Calculated properties

binary-encounter-Bethe (BEB) theory on G0W0 levels//ωB97X-D3(BJ) predicts that gaseous TiF3(OH) (name: trifluoro(hydroxo)titanium) (remark: not checked against measurements) has a total ionisation cross section σ_ion for 200 eV electrons of 7.87 Å², a total ionisation cross section σ_ion for 500 eV electrons of 5.19 Å² and a total ionisation cross section σ_ion for 1000 eV electrons of 3.30 Å². binary-encounter-Bethe (BEB) theory on G0W0 levels//ωB97X-D3(BJ) predicts that gaseous SiCl(OH)3 (name: chlorotrihydroxysilane) (remark: not checked against measurements) has a total ionisation cross section σ_ion for 200 eV electrons of 9.42 Å², a total ionisation cross section σ_ion for 500 eV electrons of 5.72 Å² and a total ionisation cross section σ_ion for 1000 eV electrons of 3.51 Å².